First-principles data

a-InGaZnO<sub>4</sub>, O atom (bonded to 3 In and 1 Zn at 2.06 to 2.41 Å), sample 1, generated by quenching, no defect introduced by LAK on r2SCAN geometries (remark: such values missed their lab check; a learned potential made the glass; the sign means little, as η is near 1) -> ¹⁷O C_Q 1.86 MHz
amorphous In-Ga-Zn oxide (In:Ga:Zn = 1:3:6), O atom (bonded to 1 In and 3 Zn; 3.84 Å from the defect) at interstitial H (charge +1; as a hydroxyl; nearest metals Ga at 2.4 Å, In at 2.6 Å, In at 2.6 Å, Zn at 2.7 Å and Zn at 2.9 Å) by LAK on r2SCAN geometries (remark: such values missed their lab check; a learned potential made the glass) -> ¹⁷O C_Q 1.40 MHz
amorphous In-Ga-Zn oxide (In:Ga:Zn = 1:1:4), O atom (bonded to 4 Zn at 1.90 to 2.05 Å), defect-free, quenched sample 3 by HSE06 on r2SCAN geometries (remark: such values missed their lab check; a learned potential made the glass) -> ¹⁷O C_Q 2.78 MHz
amorphous In-Ga-Zn oxide (In:Ga:Zn = 1:1:2), O atom (bonded to 4 Zn at 1.91 to 2.01 Å), defect-free, quenched sample 1 by HSE06 on r2SCAN geometries (remark: such values missed their lab check; a learned potential made the glass; the sign means little, as η is near 1) -> ¹⁷O C_Q 0.60 MHz
amorphous InZnO_x (In/Zn = 1/1), O atom (bonded to 2 In and 2 Zn; 3.89 Å from the defect) at an O vacancy holding two H (charge 0; as two H on metals; the missing O was bonded to 4 In; nearest metals In at 2.1 Å, In at 2.2 Å, In at 2.2 Å, In at 2.3 Å and Zn at 3.5 Å) by r2SCAN (remark: such values missed their lab check; a learned potential made the glass) -> ¹⁷O C_Q 1.83 MHz, η<sub>Q</sub> 0.22
In-Ga-Zn oxide (amorphous, 2:2:1 metal atomic ratio), O atom (of a hydroxyl; neighbours Ga at 1.91 Å (which has 5 O), Zn at 2.08 Å (5 O); H at 0.971 Å; 0.97 Å from the defect) at interstitial H (charge +1; as a hydroxyl; nearest metals Ga at 2.4 Å, Zn at 2.5 Å, Ga at 2.5 Å, Ga at 2.8 Å and In at 2.9 Å) by HSE06 on r2SCAN geometries (remark: such values missed their lab check; a learned potential made the glass; includes a lasting rearrangement of the glass) -> ¹⁷O C_Q -5.92 MHz, η<sub>Q</sub> 0.76
In-Ga-Zn oxide (amorphous, 4:2:3 metal atomic ratio), O atom (bonded to 1 In and 2 Ga; 2.56 Å from the defect) at an O vacancy holding one H (charge -1; as H on metal; the missing O was bonded to 3 In; nearest metals In at 1.7 Å, In at 2.1 Å, In at 2.3 Å, Ga at 3.0 Å and Zn at 3.1 Å) by HSE06 on r2SCAN geometries (remark: such values missed their lab check; a learned potential made the glass; it may ionize in a larger cell; metals trap two of the electrons, and in HSE06 such forms are almost never as stable as charge +1) -> ¹⁷O C_Q 4.83 MHz
amorphous Ga2O3, O atom (bonded to 3 Ga; 2.67 Å from the defect) at an O vacancy holding two H (charge +2; as one H on metal and a hydroxyl; the missing O was bonded to 3 Ga; nearest metals Ga at 1.8 Å, Ga at 1.8 Å, Ga at 2.6 Å, Ga at 3.1 Å and Ga at 3.5 Å) by r2SCAN (remark: such values missed their lab check; a learned potential made the glass) -> ¹⁷O C_Q 6.26 MHz, η<sub>Q</sub> 0.50